Calculated properties

- Na2Ge3P3 (space group P-1), Ba substituting for Na (12-fold site), 1 in 8: DFT-PBEsol theoretical largest energy gap near the Fermi level 0.889 eV, theoretical occupied-unoccupied gap 0.000 eV
- (110)-oriented L21 ScCu2Al surface, 4.3 Å film: DFT-PBEsol work function φ 3.77 eV
- ordered In0.25Al0.75As0.25Sb0.75 (space group Pm): hybrid DFT (HSE06) theoretical largest energy gap near the Fermi level 0.841 eV, theoretical occupied-unoccupied gap 0.841 eV
- MgSc2MoO6 (space group R3), neutral Sc-on-Mo antisite, 40-atom cell, from the pure elements: DFT (r2SCAN) energy of formation -5.54 eV
- barium bismuthate (space group R3), P substitutional on Bi (PBi) (site 2 of 2), 1 in 8: hybrid DFT (HSE06) substitution energy -3.26 eV
- (001)-oriented Ti3W surface (space group Cmcm), 8.8 Å film: WC (remark: doubtful: it includes the strain energy of another functional's geometry) surface energy per unit area 2.26 J/m2
- KLaGeS4 (space group P21), neutral Ge antisite on the S site (GeS) (site 4 of 4), 28-atom cell, from the pure elements: PET-OMat-S (machine-learned potential) energy of formation 3.54 eV
- Ag10Cu3Au (space group Pm): EAM (force field) K0 112 GPa
- KTlO2 (space group R-3m), In substitutional on Tl (InTl), 1 in 13: PBE0 theoretical largest energy gap near the Fermi level 2.932 eV, theoretical occupied-unoccupied gap 2.932 eV
- RhPd2Cu5 (space group I4/mmm): PET-MAD-S 1.6 (machine-learned potential) frequency of the lowest Γ-point optical mode (negative values denote imaginary frequencies) 114.7 cm-1
- (001)-oriented Hf2Ni3Cu4 surface (space group C2/m), 6.0 Å film: vdW-DF-C09 (remark: doubtful: it includes the strain energy of another functional's geometry) surface energy per unit area 2.32 J/m2
- HfAgZn (space group P-6m2): DFT-PBEsol ΔHf -0.14 eV per atom
- Sc6SiGe2Br6 (space group C2/m): r²SCAN+D3(BJ) crystal density 4.177 g/cc, mean nearest-neighbour distance 2.722 angstrom, a-axis length 6.656 angstrom, lattice constant b 11.53 angstrom, c-axis length 9.813 angstrom, conventional unit cell angle β 103.1 °
- InVO4 (space group Cmcm), Ga substituting for V, 1 in 6: hybrid DFT (HSE06) a-axis length 5.724 angstrom, lattice constant b 8.630 angstrom, c-axis length 6.640 angstrom, average of the 4 shortest interatomic distances from the doping site 1.840 angstrom, relative change in volume per atom 0.345 %
- Sc3PdAg3O8 (space group C2/m), Hg substitutional on Ag (HgAg) (site 2 of 2), 1 in 6: AK13 total spin moment per cell 1 μ_B, maximum spin magnetic moment on a single atom 0.301 μ_B
- Ba2IrPtGe (space group P4/nmm), Ga substitutional on Ge (GaGe), 25% Ga: DFT-PBEsol electronic DOS in a window of about ±0.4 eV centered on the Fermi energy 0.360 states/eV per atom